Simulation summary

Within r²SCAN, Na₇Pd₄As (No. 156) (no spin) is found to have a volume of 24.9 Å^3/atom.